Simulation summary

Formula	Space group	System	Method	Remark	Result
triclinic WCuO4	P-1	silver substituting for tungsten, 1 of 4 replaced	optB88-vdW	not the ground state; doubtful	M_tot per cell 0.100 μ_B; largest local magnetic moment (spin contribution) 0.030 μ_B
Si2SSe3	Cm	iodine substituting for selenium (site 1 of 3), 1 of 24 replaced	vdW-DF-cx	-	M_tot per cell 0.999 μ_B; largest local magnetic moment (spin contribution) 0.123 μ_B
Ca2SrTe3	P-3m1	phosphorus substituting for tellurium (next to 6 Ca), P doping level: 8.33%	DFT-PBEsol	doubtful: the moment doesn't fit the electron count, so bands are partly filled on this k-mesh	M_tot per cell 0.667 μ_B; largest local magnetic moment (spin contribution) 0.210 μ_B
Rh3Mn2Mg	P4/mmm	cadmium substituting for magnesium, 1 of 4 replaced	DFT-r2SCAN	doubtful	M_tot per cell 32.9 μ_B
SnTeS4	Pmn21	gallium substituting for tellurium, 1 of 4 replaced	rVV10	doubtful: the moment doesn't fit the electron count, so bands are partly filled on this k-mesh	M_tot per cell 0.503 μ_B; largest local magnetic moment (spin contribution) 0.054 μ_B
CaNi4O8	R-3m	P substituting for O (site 2 of 2), 12.5% P	TASK	-	M_tot per cell 1.001 μ_B
TiCaGeO5	C2/c	indium substituting for titanium, 1 of 4 replaced	DFT-PBEsol	-	M_tot per cell 1 μ_B; largest local magnetic moment (spin contribution) 0.175 μ_B
AlGa7P4As4	R3m	neutral vacancy on the arsenic sublattice (site 1 of 4), 48-atom supercell	DFT-r2SCAN	doubtful	M_tot per cell 1 μ_B; largest local magnetic moment (spin contribution) 0.120 μ_B
CaSrO2	P4/mmm	nitrogen substituting for oxygen (next to 2 Ca and 4 Sr), 1 of 16 replaced	DFT-HSE06	-	M_tot per cell 1 μ_B; largest local magnetic moment (spin contribution) 0.850 μ_B
ZnHgCd2S4	I-4	neutral vacancy on the mercury sublattice, 32-atom supercell	DFT-PBEsol	doubtful	M_tot per cell 0.324 μ_B; largest local magnetic moment (spin contribution) 0.030 μ_B
rocksalt SnSe	-	iridium substituting for tin, 1 of 16 replaced	DFT-PBEsol	doubtful: the moment doesn't fit the electron count, so bands are partly filled on this k-mesh	M_tot per cell 0.852 μ_B; largest local magnetic moment (spin contribution) 0.218 μ_B
wurtzite-stannite HgCu2SiS4	-	manganese substituting for silicon, 1 of 4 replaced	DFT-r2SCAN	-	M_tot per cell 3 μ_B; largest local magnetic moment (spin contribution) 3.715 μ_B
MgTe	F-43m	phosphorus substituting for magnesium, 1 of 16 replaced	r2SCAN+D3(BJ)-ATM	-	M_tot per cell 1 μ_B; largest local magnetic moment (spin contribution) 0.482 μ_B
beta-InSe	-	cobalt substituting for selenium, Co doping level: 25%	rev-vdW-DF2	doubtful	M_tot per cell 0.178 μ_B; largest local magnetic moment (spin contribution) 0.209 μ_B
TlKRb2I4	P2/m	neutral vacancy on the iodine sublattice (next to 1 K, 3 Rb and 2 Tl), 32-atom supercell	r2SCAN+D3(BJ)	-	M_tot per cell 1 μ_B; largest local magnetic moment (spin contribution) 0.163 μ_B
Al4Ga4P7As	R3m	silicon substituting for aluminum (site 4 of 4), 1 of 12 replaced	CAM-B3LYP	doubtful	M_tot per cell 0.500 μ_B; largest local magnetic moment (spin contribution) 0.043 μ_B